Crystal; Symmetry; Case; Functional; Remark; Result
bixbyite indium oxide; Ia-3; Cl diffusing interstitially, path: the lowest for long-range travel, charge -1; HSE06 hybrid DFT; not checked against measurements; "barrier height for migration 2.07 eV; migration volume (positive if pressure raises the barrier) -2.7 Å3; rate of change of the diffusion barrier with equibiaxial tensile strain in the (001) plane, lowest value over orientations -10 meV/%; rate of change of the diffusion barrier with equibiaxial tensile strain in the (001) plane, highest value over orientations 107 meV/%; min. dE_m/dε over orientations (uniaxial stress ∥ [110], tensile ε > 0) -36 meV/%; maximum strain derivative of the migration barrier over orientations, uniaxial stress along [110] (tensile strain positive) 57 meV/%"
SF4 adsorption complex on OH-covered amorphous Al2O3, with 7.2 OH groups/nm²; -; molecularly adsorbed at 0.90 per nm²; rev-vdW-DF2//r2SCAN+rVV10; "not checked against measurements; partly dissociated, with a bond stretched by over 18%; one small patch, and a learned potential made the glass; the surface is metastable, as it has a lower form; at best metastable, as a reacted form is lower in r2SCAN+rVV10"; ΔE_ads (negative means binding) -0.78 eV
monoclinic IGZO; P2/m; O-site N next to O-site N, cation-ordered structure, lowest-energy configuration for each charge state; r2SCAN meta-GGA; "the pair may not be bound; not checked against measurements"; "Ω_rel for q = -2 with EF at the valence-band maximum 1.5 Å3; charge-state -2 relaxation volume, Fermi level pinned to the conduction band edge -4.8 Å3; slope of defect formation energy vs. (001) biaxial tensile strain, charge state -2, Fermi level at VBM -138 meV/%; rate of change of formation energy with axial tensile strain, stress applied along [100] only, charge -2, electron chemical potential at the valence band maximum -38 meV/%"
the aqueous cleavage of the Si-O bond of SiF-O at a corner of the cage Si4O6, whose other corners bear H (a cluster model of SiO2) by HF2⁻; -; 3 further explicit waters, etchant at 1 mol/L, a second alternative to the lowest path found, associative path; ωB97M-V/C-PCM//B3LYP-D4; this method missed its lab check; free energy of activation ΔG_act (25 °C, max. rise from reactants or any prior minimum) 38.6 kJ/mol
amorphous In-Ga-Zn oxide (In:Ga:Zn = 5:1:3); -; In atom (bonded to 5 O at 2.08 to 2.24 Å), defect-free, quenched sample 3; r2SCAN meta-GGA; "such values missed their lab check, which had only other elements; a learned potential made the glass"; "¹¹⁵In C_Q -198 MHz; electric-field-gradient (EFG) asymmetry η 0.42"
clean NiAl(110); -; "C atom (in C2H6ClSi; bonded to 3 H and Si; one of 2 alike) of reacted SiMe2Cl2 (split into C2H6ClSi (on Al and Ni) and Cl (on Al and Ni)), θ = 1.08 nm⁻²"; r2SCAN ΔSCF on r2SCAN+rVV10 geometries; "not checked against measurements; other products may be lower"; "core-level C 1s binding-energy shift (relative to C bonded to 3 H and Si in gaseous SiMe2Cl2, after adding the adsorbate-free surface's work function) -1.94 eV; initial-state part of the C 1s shift (relative to C bonded to 3 H and Si in gaseous SiMe2Cl2, after adding the adsorbate-free surface's work function) 0.15 eV; final-state (screening) part of the C 1s shift (relative to C bonded to 3 H and Si in gaseous SiMe2Cl2, after adding the adsorbate-free surface's work function) -2.09 eV"
product complex (PC) for the abstraction WCl5(g) + SiH3(g) → WCl4(g) + SiH3Cl(g); -; 2S+1 = 3; ωB97M-V//ωB97X-D3(BJ); "not checked against measurements; strong spin-orbit coupling is left out"; enthalpy relative to the separated reactants at 298 K -243.8 kJ/mol
amorphous phase of In-Ga-Zn-O with 2:1:1 cation stoichiometry; -; "O atom (bonded to 1 In and 2 Zn; 3.66 Å from the defect) at an O vacancy (charge +2; the missing O was bonded to 3 In and 1 Zn; nearest metals In at 2.2 Å, In at 2.6 Å, Zn at 2.7 Å, In at 2.7 Å and In at 3.3 Å)"; LAK on r2SCAN geometries; "such values missed their lab check; a learned potential made the glass; includes a lasting rearrangement of the glass"; nuclear quadrupole coupling constant C_Q of ¹⁷O 3.93 MHz
RbTe6; C2/c; r2SCAN structure, axes b < a < c; r2SCAN + Boltzmann transport with a constant relaxation time; "this method missed its lab check on Hall coefficients for a constant mean free path; without dispersion, so weakly bound layers or chains may lie too far apart; so anisotropic that a polycrystal's value can lie far from the mean; numerically unsure, as it hardly conducts in one direction"; 295 K ordinary Hall coeff. (low field, avg. over directions, − for electrons, + for holes) 51.9 ×10⁻¹⁰ m³/C
gas-phase reaction Ni(EtCp)2 + HF → Ni(EtCp)F + EtCpH; -; -; transition-state theory on PBE0-D3(BJ); "not checked against measurements; the saddle lies below the separated products; the barrier from the reactants' complex may be much higher"; "base-10 logarithm of the per-molecule reaction rate in s⁻¹ at 200 °C and p(co-reactant) = 100 Pa -2.8; base-10 logarithm of the per-molecule reaction rate in s⁻¹ at 300 °C and p(co-reactant) = 100 Pa -1.9; base-10 logarithm of the per-molecule reaction rate in s⁻¹ at 400 °C and p(co-reactant) = 100 Pa -1.2"
cubic AuCu3; Pm-3m; shear displacement of 1/6[11-2] across the (111) slip plane, d = 2.16 Å between the atomic planes on either side of the cut; PBEsol on r2SCAN geometries; not checked against measurements; "unstable stacking fault energy γ_usf with relaxation only normal to the slip plane 203 mJ/m²; GSFE at full slip (normal relaxation only) 169 mJ/m²"
(01-12) surface of α-AlF3 at its pentacoordinate site; -; reaction AlI2* + F* → Al vacancy + AlFI2(g) at a top Al atom (originally bonded to 5 F), simulation cell with a 1.92 nm² cross-section parallel to the surface; r2SCAN+rVV10; "not checked against measurements; a state may be metastable"; etch product desorption energy 4.03 eV